| formula | symmetry | functional | modulus of rigidity (G) [GPa] | tensile modulus [GPa] | lateral contraction ratio ν | density [g/cc] | K [GPa] | universal elastic anisotropy (AU) |
|---|---|---|---|---|---|---|---|---|
| C6H18B10O2 | P-1 | r2SCAN+rVV10 | 6.9 | 17.2 | 0.25 | 1.26 | 11.2 | 0.47 |
| Sr2Rh2P | C2/c | r2SCAN | 26.0 | 68.8 | 0.32 | 6.21 | 62.2 | 1.2 |
| Ca3Ge2P4 | P21/c | r2SCAN | 41.7 | 101 | 0.21 | 3.17 | 57.9 | 0.23 |
| Sr2PdPt3Zn4 | P-4m2 | r2SCAN | 27.7 | 75.8 | 0.37 | 9.64 | 94.6 | 0.58 |
| K4CaU3O12 | Im-3m | r2SCAN | 55.2 | 141 | 0.28 | 5.75 | 106 | 0.76 |
| Sr6TeSe2S3 | C2/m | r2SCAN+rVV10 | 31.4 | 77.3 | 0.23 | 4.21 | 47.8 | 0.64 |
| Ba3Al3N5 | P-1 | r2SCAN | 46.5 | 121 | 0.30 | 5.24 | 102 | 1.3 |
| Ni6Ge2As | P-62m | r2SCAN | 45.3 | 125 | 0.38 | 8.83 | 172 | 4.5 |
| ZnGeN2 | P21/c | r2SCAN | 80.6 | 209 | 0.29 | 5.77 | 167 | 0.14 |
| Sc2Cu2Sn | P4/mbm | r2SCAN | 54.4 | 138 | 0.26 | 6.25 | 96.3 | 0.41 |
| NbFe4Zn | F-43m | r2SCAN | 90.9 | 229 | 0.26 | 8.20 | 161 | 0.19 |
| Ti3Ni5 | P4/mmm | r2SCAN | 57.3 | 156 | 0.36 | 7.28 | 186 | 3.4 |
| Sr2CuMnO3S | P4/nmm | r2SCAN | 56.1 | 142 | 0.27 | 5.29 | 99.7 | 0.22 |
| ScMoB2 | Amm2 | r2SCAN | 169 | 398 | 0.18 | 5.91 | 201 | 0.33 |
| CrPd9Sn2 | P4/mmm | r2SCAN | 53.1 | 144 | 0.36 | 11.1 | 166 | 0.98 |
| LiPd2Sn | Fm-3m | r2SCAN | 27.3 | 76.2 | 0.39 | 9.02 | 120 | 6.6 |